DFT results

Q: What does HSE give for the Mn<sub>Ga</sub>-Li<sub>Ga</sub> associate in GaN (gallium(III) nitride) (charge 0, spin 1, about Cs symmetry, nucleus: Ga with 4 N at 1.87 to 2.04 Å, 3.21 Å from the atom with the most spin, mean of 2 alike) (remark: the isotropic part lacks core polarization)?
A: The A<sub>iso</sub>(⁶⁹Ga) is 23.7 MHz and the axial hyperfine coupling constant b of ⁶⁹Ga (with A∥ = a + 2b) is 1.71 MHz.